Nb2MoO6 in P4_2/mnm | r2SCAN+rVV10 | maximum on-site magnetic moment 1.03 μ_B | magnetization 0.00 T | ferromagnetic stabilization energy relative to the lowest competing magnetic order -71 meV per magnetic atom
ThCo2Ge2 in I4/mmm | DFT (r2SCAN) | maximum on-site magnetic moment 0.99 μ_B | magnetization 0.25 T | absolute value of the spin polarization at E_F 7 % | ferromagnetic stabilization energy relative to the lowest competing magnetic order 8 meV per magnetic atom
Ag16Cu8AuO4(PO4)7 in P1 | DFT (r2SCAN) (remark: the magnetic order is undecided) | maximum on-site magnetic moment 0.61 μ_B | magnetization 0.06 T | ferromagnetic stabilization energy relative to the lowest competing magnetic order 1 meV per magnetic atom
TbMn4Si2 in Cmmm | DFT (r2SCAN) (remark: 4f moments left out) | maximum on-site magnetic moment 3.45 μ_B | magnetization 0.00 T | absolute value of the spin polarization at E_F 0.00 %
Sc2V2O7 in C2/m | r2SCAN+U (remark: the magnetic order is undecided) | maximum on-site magnetic moment 0.83 μ_B | magnetization 0.17 T | ferromagnetic stabilization energy relative to the lowest competing magnetic order 1 meV per magnetic atom
CoPt8 in I4/mmm | DFT (r2SCAN) | maximum on-site magnetic moment 2.37 μ_B | magnetization 0.40 T | absolute value of the spin polarization at E_F 16 % | ferromagnetic stabilization energy relative to the lowest competing magnetic order 25 meV per magnetic atom
Zr6Co7Al16 in Fm-3m | DFT (r2SCAN) | maximum on-site magnetic moment 0.84 μ_B | magnetization 0.20 T | absolute value of the spin polarization at E_F 36 %
Ce3Rh2Ge7 in C2/m | DFT (r2SCAN) (remark: the magnetic order is undecided) | maximum on-site magnetic moment 0.94 μ_B | magnetization 0.08 T | absolute value of the spin polarization at E_F 23 % | ferromagnetic stabilization energy relative to the lowest competing magnetic order 0.0 meV per magnetic atom
Ca7Cu16CrS16 in C2/m | r2SCANh | maximum on-site magnetic moment 3.63 μ_B | magnetization 0.07 T
BiZn2FeTi2(PO4)6 in R3 | r2SCAN+U (remark: the magnetic order is undecided) | maximum on-site magnetic moment 4.00 μ_B | magnetization 0.13 T | ferromagnetic stabilization energy relative to the lowest competing magnetic order 0.0 meV per magnetic atom
Hg8Zn7VO16 in C2/m | r2SCANh | maximum on-site magnetic moment 1.55 μ_B | magnetization 0.05 T
LiV4O10 in P1 | r2SCAN+U (remark: the magnetic order is undecided) | maximum on-site magnetic moment 0.66 μ_B | magnetization 0.00 T | ferromagnetic stabilization energy relative to the lowest competing magnetic order -1 meV per magnetic atom